| compound | symmetry | system | theory | remark | result |
|---|---|---|---|---|---|
| B32 NaIn | - | - | r²SCAN | - | incompressibility 28 GPa |
| Dy2Fe3Ni | #166 | wavelength: 633, thickness: 10 | r²SCAN, for the best-conducting or the mean polarisation | above a zero of ε1 at 0.53 eV that is too damped to count | Epl of the lowest plasmon mode (best-conducting or average polarization) 14.70 eV |
| GeTeS | P21/c | - | Boltzmann equation in r²SCAN+D4 | - | r2SCAN BTE coherent share of κ_lat at 300 K 3.00 %; κl,avg (300 K, phonon BTE, r2SCAN) 1.97 W/mK; mean fractional phonon linewidth ⟨Γ/ω⟩ at T = 300 K from vdW-corrected r²SCAN 1.1 %; lowest principal lattice thermal conductivity at 300 K from the phonon Boltzmann equation with r2SCAN force constants 1.05 W/mK; r2SCAN+rVV10 anisotropy ratio (max/min) of the lattice thermal conductivity at 300 K 2.82 |
| samarium aluminate perovskite | - | - | PBE0 | - | high-frequency dielectric constant 3.91; lowest optical phonon frequency at Γ 90 cm^-1; highest optical phonon frequency for q → 0 including the nonanalytic term 760 cm^-1 |
| Ga4Bi3As | #121 | - | r²SCAN+rVV10 | - | incompressibility 50 GPa |
| ScCoNiSi3 (116) surface | #139 | non-spin-polarized | r²SCAN | - | specific surface energy 1.9 J m-2 |
| Mn2FeSi | #216 | wavelength: 633, thickness: 10 | r²SCAN, for the best-conducting or the mean polarisation | above a zero of ε1 at 0.23 eV that is too damped to count | Epl of the lowest plasmon mode (best-conducting or average polarization) 20.49 eV |
| Ni3AlO6 | #164 | - | r²SCAN, with independent particles | - | film k at 248 nm 1.34; film refractive index at 248 nm 1.83 |
| NaNi2IO6 | #146 | - | r²SCAN+U | - | shear modulus μ 62 GPa; elastic modulus 160 GPa |
| Zn2SiS4 | #121 | - | DD-r²SCANH with spin-orbit coupling | - | theoretical energy gap 4.8 eV |
| Sc5Si6 | Cmmm | - | r²SCAN | - | magnetic moment per atom 0.0 μB/atom |
| AuCu3-type ThSn3 (111) surface | - | - | r²SCAN+rVV10 | - | workfunction 3.9 eV |